DFT results

Crystal & Space group & Theory & Remark & Formation energy [eV per atom] \\
\hline
KAuMnS$_{2}$ & I-4m2 & DFT-PBEsol & not the ground state & -0.53 \\
ordered Ba$_{0.25}$Sr$_{0.75}$MnO$_{3}$ & P-6m2 & PBE+U & - & -2.49 \\
ordered Hf$_{0.5}$Zr$_{0.5}$N & P4/mmm & DFT-PBEsol & - & -1.90 \\
Zr$_{2}$VWMn$_{4}$ & R-3m & DFT-PBEsol & - & -0.09 \\
Cr$_{2}$Mn$_{2}$C & P4/mmm & DFT-PBE & - & 0.08 \\
GeVCSn & P3m1 & DFT-PBE & doubtful: it includes the strain energy of another functional's geometry & 0.74 \\
Li2TaNbO6 & P4/mmm & DFT-PBE & - & -2.49 \\
Rb$_{2}$K$_{4}$MnBi$_{5}$ & Pmmn & DFT-PBE & - & -0.26 \\
TaVSe$_{5}$ & I4mm & DFT-r2SCAN & doubtful: it includes the strain energy of another functional's geometry & -0.31 \\
ReSSe & R3m & r2SCAN+D3(BJ) & - & -0.27 \\
Ca$_{2}$GeO$_{4}$ (calcium orthogermanate) & P2$_{1}$/c & PBE+D3(BJ) & - & -2.58 \\
PbSnZnS3 & P3m1 & DFT (LDA) & doubtful: it includes the strain energy of another functional's geometry & -0.55 \\